r2SCAN on HSE06 geometries run on 4H-silicon carbide (P6₃mc), Mg_Si-Cl_C pair, 4H polytype, charge 0, spin 1/2, on the hexagonal site of C and the quasi-cubic site of Si, about C1 symmetry, nucleus: C with 4 Si at 1.88 to 1.90 Å, 4.39 Å from the atom with the most spin finished: net spin on the atom (in its Voronoi cell) = 0.016 electrons
DD-PBE0 on HSE06 geometries run on monoclinic hafnia (P2₁/c), Ti_Hf-Ca_Hf pair, charge -1, spin 1/2, about C1 symmetry, nucleus: Ti with 6 O at 1.84 to 2.16 Å, part of the defect, 2.78 Å from the atom with the most spin (remark: this charge is never the stable one) finished: net spin on the atom (in its Voronoi cell) = -0.023 electrons
r2SCAN on HSE06 geometries run on HfZrO4 (Pc), W on Hf's site next to a vacancy of O, polar orthorhombic phase, Hf and Zr in alternate (001) planes, charge +1, spin 1/2, on the O site with 2 Hf and 2 Zr at a mean 2.19 Å, about C1 symmetry, nucleus: Zr with 6 O at 2.06 to 2.23 Å, 3.41 Å from the atom with the most spin finished: net spin on the atom (in its Voronoi cell) = -0.018 electrons
r2SCAN on HSE06 geometries run on m-zirconium dioxide, Hf_Zr-F_O pair, charge 0, spin 1/2, on the O site with 3 Zr at a mean 2.09 Å, about C1 symmetry, nucleus: Zr with 7 O at 2.04 to 2.28 Å, 3.37 Å from the atom with the most spin finished: net spin on the atom (in its Voronoi cell) = 0.050 electrons